amorphous In-Ga-Zn oxide (In:Ga:Zn = 2:1:1), O atom (bonded to 2 In and 1 Ga; 2.78 Å from the defect) at interstitial H (charge +1; as a hydroxyl; nearest metals Ga at 2.3 Å, Zn at 2.5 Å, In at 2.7 Å, Ga at 2.7 Å and Zn at 2.8 Å) | r2SCAN (remark: not checked against measurements; a learned potential made the glass; without the cell's charged background, about 0.2 eV higher per unit of positive charge; with the core hole its sign may differ) | initial-state O 1s binding energy relative to the average for oxygen in the defect-free film 0.33 eV | O 1s BE shift (initial state only, same atom, defective minus pristine) 0.08 eV
amorphous InGaZnO4 generated with a cooling rate of 270 K/ps, O atom (bonded to 1 In, 1 Ga and 2 Zn; 3.09 Å from the defect) at an O vacancy (charge +2; the missing O was bonded to 3 In; nearest metals In at 2.3 Å, In at 2.5 Å, In at 2.7 Å, In at 3.2 Å and Ga at 3.5 Å) | r2SCAN (remark: not checked against measurements; a learned potential made the glass; without the cell's charged background, about 0.2 eV higher per unit of positive charge; with the core hole its sign may differ) | initial-state O 1s binding energy relative to the average for oxygen in the defect-free film 0.35 eV | O 1s BE shift (initial state only, same atom, defective minus pristine) -0.01 eV
amorphous In-Ga-Zn-O (In:Ga:Zn = 3:1:1), O atom (bonded to 2 In and 1 Ga; 2.74 Å from the defect) at an O vacancy holding one H (charge +1; as H on metal; the missing O was bonded to 3 In and 1 Ga; nearest metals Ga at 2.0 Å, In at 2.3 Å, In at 2.4 Å, In at 2.5 Å and In at 2.9 Å) | r2SCAN (remark: not checked against measurements; a learned potential made the glass; without the cell's charged background, about 0.2 eV higher per unit of positive charge; with the core hole its sign may differ) | initial-state O 1s binding energy relative to the average for oxygen in the defect-free film 0.22 eV | O 1s BE shift (initial state only, same atom, defective minus pristine) 0.28 eV
amorphous In-Ga-Zn-O (In:Ga:Zn = 1:3:2), O atom (bonded to 2 Ga and 2 Zn; 3.59 Å from the defect) at an O vacancy (charge +2; the missing O was bonded to 1 In and 3 Ga; nearest metals Ga at 2.2 Å, In at 2.3 Å, Ga at 2.5 Å, Ga at 2.6 Å and Ga at 3.0 Å) | r2SCAN (remark: not checked against measurements; a learned potential made the glass; without the cell's charged background, about 0.2 eV higher per unit of positive charge; with the core hole its sign may differ) | initial-state O 1s binding energy relative to the average for oxygen in the defect-free film 0.74 eV | O 1s BE shift (initial state only, same atom, defective minus pristine) -0.03 eV
amorphous In-Ga-Zn-O (In:Ga:Zn = 4:2:3), O atom (neighbours In at 2.05 Å (which has 4 O), In at 2.07 Å (6 O), In at 2.10 Å (5 O); 2.6 Å from the defect) at an O vacancy (charge 0; the missing O was bonded to 1 In, 1 Ga and 1 Zn; nearest metals Ga at 1.5 Å, Zn at 1.6 Å, In at 2.1 Å, In at 3.2 Å and In at 3.4 Å) | r2SCAN (remark: not checked against measurements; a learned potential made the glass; with the core hole its sign may differ) | initial-state O 1s binding energy relative to the average for oxygen in the defect-free film 0.12 eV | O 1s BE shift (initial state only, same atom, defective minus pristine) 0.30 eV
amorphous In-Ga-Zn-O (In:Ga:Zn = 3:1:2), O atom (bonded to 3 In and 1 Zn; 2.89 Å from the defect) at an O vacancy holding one H (charge +1; as H on metal; the missing O was bonded to 3 In and 1 Zn; nearest metals Zn at 1.8 Å, In at 2.1 Å, In at 2.5 Å, In at 2.6 Å and Zn at 3.6 Å) | r2SCAN (remark: not checked against measurements; a learned potential made the glass; without the cell's charged background, about 0.2 eV higher per unit of positive charge; with the core hole its sign may differ) | initial-state O 1s binding energy relative to the average for oxygen in the defect-free film -0.09 eV | O 1s BE shift (initial state only, same atom, defective minus pristine) -0.04 eV
amorphous In-Zn-O with In:Zn = 2:1, O atom (bonded to 3 In; to 4 In without the defect; 3.12 Å from the defect) at an O vacancy holding one H (charge +1; as H on metal; the missing O was bonded to 4 In; nearest metals In at 2.1 Å, In at 2.2 Å, In at 2.6 Å, In at 3.0 Å and In at 3.5 Å) | r2SCAN (remark: not checked against measurements; a learned potential made the glass; without the cell's charged background, about 0.2 eV higher per unit of positive charge; with the core hole its sign may differ) | initial-state O 1s binding energy relative to the average for oxygen in the defect-free film -0.87 eV | O 1s BE shift (initial state only, same atom, defective minus pristine) -0.21 eV
amorphous In-Ga-Zn-O (In:Ga:Zn = 10:1:1), O atom (bonded to 3 In and 1 Zn; 3.89 Å from the defect) at an O vacancy (charge +2; the missing O was bonded to 3 In and 1 Zn; nearest metals In at 2.5 Å, In at 2.5 Å, In at 2.6 Å, Zn at 2.7 Å and In at 3.3 Å) | r2SCAN (remark: not checked against measurements; a learned potential made the glass; without the cell's charged background, about 0.2 eV higher per unit of positive charge; with the core hole its sign may differ) | initial-state O 1s binding energy relative to the average for oxygen in the defect-free film -0.21 eV | O 1s BE shift (initial state only, same atom, defective minus pristine) 0.10 eV
amorphous In-Ga-O with In:Ga = 1:1, O atom (bonded to 3 In; 2.71 Å from the defect) at an O vacancy holding two H (charge 0; as two H on metals; the missing O was bonded to 2 In and 1 Ga; nearest metals Ga at 1.9 Å, In at 2.1 Å, In at 2.2 Å, Ga at 3.6 Å and In at 3.7 Å) | r2SCAN (remark: not checked against measurements; a learned potential made the glass; with the core hole its sign may differ) | initial-state O 1s binding energy relative to the average for oxygen in the defect-free film -0.26 eV | O 1s BE shift (initial state only, same atom, defective minus pristine) 0.21 eV
amorphous In-Zn-O with In:Zn = 1:1, O atom (bonded to 2 In and 2 Zn; 3.13 Å from the defect) at an O vacancy (charge 0; the missing O was bonded to 2 In and 2 Zn; nearest metals Zn at 1.6 Å, In at 2.0 Å, Zn at 2.1 Å, In at 2.3 Å and Zn at 3.4 Å) | r2SCAN (remark: not checked against measurements; a learned potential made the glass; it may ionize in a larger cell; with the core hole its sign may differ) | initial-state O 1s binding energy relative to the average for oxygen in the defect-free film -0.03 eV | O 1s BE shift (initial state only, same atom, defective minus pristine) -0.02 eV
amorphous In-Ga-Zn-O (In:Ga:Zn = 4:1:1), O atom (bonded to 2 In and 1 Ga; 2.91 Å from the defect) at an O vacancy (charge 0; the missing O was bonded to 4 In; nearest metals In at 1.6 Å, In at 2.0 Å, In at 2.2 Å, In at 2.6 Å and Ga at 3.7 Å) | r2SCAN (remark: not checked against measurements; a learned potential made the glass; it may ionize in a larger cell; with the core hole its sign may differ) | initial-state O 1s binding energy relative to the average for oxygen in the defect-free film 0.12 eV | O 1s BE shift (initial state only, same atom, defective minus pristine) 0.31 eV
amorphous Ga-Zn oxide (Ga:Zn = 1:2), O atom (bonded to 1 Ga and 3 Zn; 3.81 Å from the defect) at an O vacancy (charge +2; the missing O was bonded to 4 Zn; nearest metals Zn at 2.2 Å, Zn at 2.6 Å, Zn at 3.0 Å, Ga at 3.1 Å and Zn at 3.2 Å) | r2SCAN (remark: not checked against measurements; a learned potential made the glass; without the cell's charged background, about 0.2 eV higher per unit of positive charge; with the core hole its sign may differ) | initial-state O 1s binding energy relative to the average for oxygen in the defect-free film 0.96 eV | O 1s BE shift (initial state only, same atom, defective minus pristine) -0.08 eV
amorphous Ga-Zn-O with Ga:Zn = 1:5, O atom (bonded to 1 Ga and 2 Zn; 3.09 Å from the defect) at an O vacancy (charge +2; the missing O was bonded to 1 Ga and 2 Zn; nearest metals Zn at 2.3 Å, Zn at 2.6 Å, Zn at 2.7 Å, Zn at 2.7 Å and Ga at 3.1 Å) | r2SCAN (remark: not checked against measurements; a learned potential made the glass; includes a lasting rearrangement of the glass; without the cell's charged background, about 0.2 eV higher per unit of positive charge; with the core hole its sign may differ) | initial-state O 1s binding energy relative to the average for oxygen in the defect-free film -0.35 eV | O 1s BE shift (initial state only, same atom, defective minus pristine) 0.17 eV
amorphous In-Ga-Zn-O (In:Ga:Zn = 1:3:6), O atom (bonded to 1 In and 3 Zn; 3.32 Å from the defect) at an O vacancy (charge +2; the missing O was bonded to 4 Zn; nearest metals Zn at 2.2 Å, Zn at 2.3 Å, Zn at 2.5 Å, Zn at 2.6 Å and Zn at 2.7 Å) | r2SCAN (remark: not checked against measurements; a learned potential made the glass; without the cell's charged background, about 0.2 eV higher per unit of positive charge; with the core hole its sign may differ) | initial-state O 1s binding energy relative to the average for oxygen in the defect-free film 0.23 eV | O 1s BE shift (initial state only, same atom, defective minus pristine) 0.10 eV
amorphous Ga-Zn oxide (Ga:Zn = 5:1), O atom (bonded to 2 Ga and 2 Zn; 3.89 Å from the defect) at an O vacancy holding two H (charge +2; as one H on metal and a hydroxyl; the missing O was bonded to 3 Ga; nearest metals Ga at 1.8 Å, Ga at 1.9 Å, Ga at 2.2 Å, Ga at 3.4 Å and Ga at 3.7 Å) | r2SCAN (remark: not checked against measurements; a learned potential made the glass; without the cell's charged background, about 0.2 eV higher per unit of positive charge; with the core hole its sign may differ) | initial-state O 1s binding energy relative to the average for oxygen in the defect-free film 0.34 eV | O 1s BE shift (initial state only, same atom, defective minus pristine) -0.01 eV
amorphous In-Ga-O with In:Ga = 3:1, O atom (bonded to 1 In and 2 Ga; 2.74 Å from the defect) at an O vacancy holding one H (charge -1; as H on metal; the missing O was bonded to 1 In and 2 Ga; nearest metals Ga at 1.8 Å, In at 2.0 Å, Ga at 2.7 Å, Ga at 3.0 Å and Ga at 3.5 Å) | r2SCAN (remark: not checked against measurements; a learned potential made the glass; it may ionize in a larger cell; metals trap two of the electrons, and in HSE06 such forms are almost never as stable as charge +1; without the cell's charged background, about 0.2 eV higher per unit of positive charge; with the core hole its sign may differ) | initial-state O 1s binding energy relative to the average for oxygen in the defect-free film 0.13 eV | O 1s BE shift (initial state only, same atom, defective minus pristine) 0.00 eV